Compound, Space group, System, Functional, Remark, Result, experiment
TiMoSi₄(0 0 1) slab, P2/c, film 11.8 angstroms in thickness, PET-OMat-S (machine-learned potential), -, surface formation energy 1.85 J/m^2, -
In₃GaTe₂Se₂, Cm, "nanosheet, 2L", HSE06 hybrid DFT, doubtful, ionization potential 5.55 eV, -
MgO (magnesium oxide), -, "(001)-oriented slab, approximately 8 Å thick, with Se on the outermost O sites", DFT-LDA, -, calculated band gap 0.00 eV, -
ordered Sn₀.₅Si₀.₅O₂(1 1 0) slab, C222₁, film 10.2 angstroms in thickness, PBE0@PBE, -, ionization potential 10.12 eV, -
PdTa₂TeS₂Se₃, -, nanosheet, GGA-PBE, -, average nearest-neighbour interatomic distance 2.513 Å; distance between the outermost atomic planes 3.716 Å; length of lattice vector a 3.383 Å; lattice parameter b 19.14 Å; S–neighbour distance averaged over the 3 closest atoms 2.458 Å; Te–neighbour distance averaged over the 3 closest atoms 2.772 Å, -
InAlS₃(11-20) slab, R3c, film 9.5 angstroms in thickness, PET-OMat-S (machine-learned potential), -, surface formation energy 0.29 J/m^2, -
alpha-SnO, P4/nmm, "In substituting for Sn, 1 in 16", DFT-LDA, doubtful: it includes the strain energy of another functional's geometry, substitution energy 0.15 eV, -
ordered Ga₀.₇₅Al₀.₂₅As(11-20) slab, P3m1, film 4.1 angstroms in thickness, PBE0@PBE, -, calculated minimum direct band gap 3.240 eV, "Ga0.75Al0.25As (alloy, F-43m): band gap 1.81 eV (film, 300 K, direct, reflectivity)"
beta-copper(I) chloride(11-20) slab, -, film 5.7 angstroms in thickness, GGA-PBE, -, ionization potential 5.57 eV, -
InAl2P2As, Imm2, "(100) surface, 8.0 Å film", GGA-PBEsol, -, ionization potential 5.44 eV, -
ferroelectric LiTaO3, R3c, "(11-20) surface, 7.8 Å film", GGA-PBE, -, calculated minimum direct band gap 3.102 eV, bulk LiTaO3 (R3c): smallest direct gap 4.9 eV (298 K)
NbMo₂TaS₈, P-6m2, "neutral S-on-Mo antisite defect (S(Mo)), 36-atom supercell", PBE+D3(BJ), -, DOS within ~0.4 eV of EF 0.414 states/eV per atom, -
RbAuI₃(1 0 0) slab, C2/m, film 11.7 angstroms in thickness, SCAN, -, ionization potential 5.29 eV, -
SnPb₃Te₄, Pm-3m, -, MACE-MPA-0 (machine-learned potential), -, elastic-constant Debye temperature TD 168.5 K, -
Ru (ruthenium), -, "(10-10)-oriented slab, approximately 12 Å thick, with Co on the outermost Ru sites", AM05, -, vacuum work function 4.84 eV, -
HfGeSi4N8, Pm, -, LAK, doubtful: it includes the strain energy of another functional's geometry, "energy of mixing ΔE_mix (reference states: GeSi₂N₄ and HfSi₂N₄, both in space group Pm) 17.78 meV per atom", -